Calculated properties

[r²SCAN+U] Co2Gd5O12 in P1: average Bader volume of Gd = 14.4 Å^3, average Bader volume of Co = 6.7 Å^3, average Bader volume of O = 13.4 Å^3
[r²SCAN] RuCoVMg in F-43m: average Bader volume of Mg = 4.6 Å^3, average Bader volume of V = 10.3 Å^3, average Bader volume of Co = 15.7 Å^3, average Bader volume of Ru = 21.2 Å^3
[r²SCAN] AgCu2La in Cmcm: average Bader volume of La = 23.0 Å^3, average Bader volume of Cu = 15.9 Å^3, average Bader volume of Ag = 26.2 Å^3
[r²SCAN] Pd4Te in P-42_1c: average Bader volume of Pd = 17.1 Å^3, average Bader volume of Te = 17.4 Å^3
[r²SCAN] Mn4Nb9Ge in I4/mcm: average Bader volume of Nb = 17.0 Å^3, average Bader volume of Mn = 15.0 Å^3, average Bader volume of Ge = 17.6 Å^3
[r²SCAN] Pd2Ni2TiZr2As4 in Pm: average Bader volume of Zr = 13.8 Å^3, average Bader volume of Ti = 10.7 Å^3, average Bader volume of Ni = 12.9 Å^3, average Bader volume of Pd = 17.8 Å^3, average Bader volume of As = 20.8 Å^3
[r²SCAN+rVV10] PdTeCl2 in P-1: average Bader volume of Pd = 18.0 Å^3, average Bader volume of Te = 24.4 Å^3, average Bader volume of Cl = 27.3 Å^3
[r²SCAN] Sn3Sc2La3 in P6_3/mcm: average Bader volume of La = 28.1 Å^3, average Bader volume of Sc = 15.2 Å^3, average Bader volume of Sn = 40.9 Å^3